Computed values

Crystal  Symmetry  System  Functional  Remark  Result  experiment
NiPSe3  R-3  sheet, 2 layers  rev-vdW-DF2  not the ground state  cleavage energy 0.33 J/m²  -
monoclinic BiBrClO4SbSr2  Pm  -  HSE06  -  formation energy -2.08 eV per atom  -
tetragonal Ge3NiSr  I4mm  neutral strontium vacancy (VSr), supercell of 25 atoms  r2SCAN+SOC  -  density of states within about 0.4 eV of the Fermi level 0.363 states/eV per atom  -
orthorhombic Ba2SiO4  Pnma  Bi substituting for Si, 1 in 4  vdW-DF-cx  doubtful: it includes the strain energy of another functional's geometry  substitution energy 8.55 eV  -
monoclinic Cd8Se3Te5  Cm  substitutional zinc impurity at the cadmium site (ZnCd) (site 5 of 5), substitution level 1/16  r2SCAN  -  substitution energy 0.01 eV  -
orthorhombic Si3Y5  Fmmm  substitutional germanium impurity at the silicon site (GeSi) (10-fold site), substitution level 1/12  r2SCAN  doubtful  lattice constant c 13.58 Å  -
tetragonal AgMgSn2Sr(100) slab  I-4m2  t_film = 9.2 Å  PET-OMAD-S (machine-learned potential)  -  surface energy 0.73 J/m²  -
RuPtZnAl  F-43m  (110) surface, 8.5 Å film  rev-vdW-DF2  -  calculated band gap 0.00 eV  -
delafossite CuO2Sc  R-3m  -  HSE06  -  lattice constant a 3.223 Å; lattice constant c 17.05 Å; density 4.563 g/cm³; mean distance to the nearest neighbour 1.903 Å; mean distance from Sc to its 6 nearest neighbours 2.117 Å  a = 3.22, c = 17.099 Å (delafossite)
rhombohedral CNi3  -  substitutional iridium impurity at the nickel site (IrNi), substitution level 1/24  HSE06  -  density of states within about 0.4 eV of the Fermi level 0.358 states/eV per atom  -
rhombohedral S8Sn3V  R-3m  neutral tin on the sulfur site (Sn_S) (next to 2 Sn and 1 V), supercell of 24 atoms  PBEsol+DMFT  -  largest lasting moment of a d shell in the paramagnet 2.091 μB; largest instantaneous moment of a d shell 2.479 μB  -
orthorhombic AgInTe2  Pna2_1  substitutional lead impurity at the indium site (PbIn), substitution level 1/8  DD-RSH-CAM  -  net spin moment of the cell 1 μB; largest spin moment on one atom 0.164 μB  -
Pt2AgZn2  -  (100) film, about 7 Å thick (on the ordered crystal's own axes), with Ni for the outermost Pt  PBEsol  -  work function 4.34 eV  -
alpha-AuTi  -  substitutional palladium impurity at the gold site (PdAu), substitution level 1/16  r2SCAN  -  density of states within about 0.4 eV of the Fermi level 0.547 states/eV per atom  -
rhombohedral CGe5Si4Sn2  R3  -  PBEsol  -  density of states within about 0.4 eV of the Fermi level 0.169 states/eV per atom  -
tetragonal B2CNiRhY  I-4m2  neutral rhodium on the nickel site (RhNi), supercell of 30 atoms  r2SCAN  -  mean outward shift of the defect site's first shell of neighbours 0.015 Å; largest shift of a host atom 0.078 Å  -
orthorhombic C2CoNi11Zn4  Fmmm  -  PBEsol  -  density 8.664 g/cm³; mean distance to the nearest neighbour 2.123 Å; lattice constant a 7.396 Å; lattice constant b 7.408 Å; lattice constant c 13.85 Å; mean distance from Ni to its nearest neighbour 2.015 Å  -
rhombohedral AgSbSn2(11-20) slab  R-3m  t_film = 8.4 Å  r2SCAN  -  mean distance to the nearest neighbour 2.870 Å; distance between the film's outermost nuclei 6.987 Å; shortest distance between two atoms 2.827 Å  -
orthorhombic InMnScSe3(110) slab  Cmcm  t_film = 3.7 Å  HISS  not the ground state  net magnetic moment 0.83 μB per atom  -
monoclinic Ba2Cu4Zn5  C2/m  substitutional platinum impurity at the copper site (PtCu) (next to 2 Cu and 4 Zn), Pt doping level: 8.33%  r2SCAN  -  density of states within about 0.4 eV of the Fermi level 0.437 states/eV per atom  -
NaIrS2  R-3m  As substituting for S, 1 in 26  r2SCAN+rVV10  -  net spin moment of the cell 0.994 μB; largest spin moment on one atom 0.142 μB  -
hexagonal Ba2Cl6Sr  P-62m  substitutional iodine impurity at the chlorine site (ICl) (12-fold site), substitution level 1/36  HSE06  -  calculated widest gap near the Fermi level 4.969 eV; calculated gap between filled and empty levels 4.969 eV  -
orthorhombic Si8Ta2TiZr  Amm2  neutral silicon vacancy (VSi) (next to 4 Si, 2 Ta and 2 Ti), supercell of 36 atoms  r2SCAN  -  density of states within about 0.4 eV of the Fermi level 0.330 states/eV per atom  -
6H-BaFeO3  P63/mmc  neutral O vacancy (site 2 of 2), 30-atom cell  r2SCAN  -  density of states within about 0.4 eV of the Fermi level 0.196 states/eV per atom; spin polarisation near the Fermi level -88.48 %; net spin moment of the cell 20 μB; largest spin moment on one atom 3.763 μB  -